With PET-MAD-S 1.6 (machine-learned potential), we obtain for CoNb$_{2}$Ni$_{3}$ (space group R$\bar{3}$m, No. 166) (at a pressure of 5 GPa) a mean atomic volume of 12.3 Å³/atom.

With DFT (PBEsol), we obtain for Ba$_{2}$PbS$_{2}$SrTe$_{2}$ (space group P2/m, No. 10) a mean atomic volume of 33.9 Å³/atom.